Computed values

compound	space group	case	theory	remark	result
SnPd₃	Pmmn	-	LDA	-	DOS near E_F (about ±0.2 eV) 0.380 states/eV per atom
Ni₄PtMn	Cmmm	uniaxial strain ε = +1.5% along [100]	r2SCAN+rVV10	-	DOS near E_F (about ±0.2 eV) 0.724 states/eV per atom; spin polarization P close to the Fermi level -50.09 %; largest local magnetic moment (spin contribution) 3.812 μB
Cd₃RuFe₂	P4/mmm	-	HSEsol	doubtful: the cell isn't fully relaxed	DOS near E_F (about ±0.2 eV) 0.378 states/eV per atom; spin polarization P close to the Fermi level -28.91 %; largest local magnetic moment (spin contribution) 3.283 μB
NiRh₂LaB	P4/mmm	-	LDA	-	DOS near E_F (about ±0.2 eV) 0.172 states/eV per atom